At the PBEsol ΔSCF on r2SCAN+rVV10 geometries level, a surface Co atom (bonded to 7 Si, and to Br and Ti of the adsorbate; 0.3 Å below the adsorbate-free surface's top heavy atom) beside reacted TiBr4 (split into Br3Ti (on Co and Si) and Br (on Co and Si)) on bare CoSi2(111), ending in a Si-Co-Si trilayer (coverage 0.91 per nm²) (remark: its lab check passed, but had no case like this; its calibration, in a metal, may not carry over; other products may be lower) shows a Co 2p3/2 binding energy (referenced to the Fermi level, calibrated to one measured line) of 778.49 eV.